formula & space group & case & method & WF [eV] \\
\hline
IrB & Cmcm & (100) surface, 10.1 Å film & DFT-LDA & 5.3 \\
(101)-oriented MoSi2-type OsAl$_2$ surface & - & 8.9 Å thick & DFT-LDA & 4.5 \\
(100)-oriented monoclinic Zn$_2$Ga$_2$Al$_3$ surface & C2/m, no. 12 & 17.1 Å thick & r2SCAN+SOC & 4.3 \\
(100)-oriented tetragonal SrMgHfPt$_2$ surface & I$\bar{4}$m2, no. 119 & 4.3 Å thick & DFT (PBEsol) & 3.1 \\